solid Ti(C5H4tBu)(C5H7N2)Cl2 (C5H7N2 has SMILES Cc1cc(C)[n-]n1), molecular crystal, SG P$\bar{1}$, 2 f.u./primitive cell / rev-vdW-DF2 / shortest intermolecular d(Ti···C): 4.08 angstrom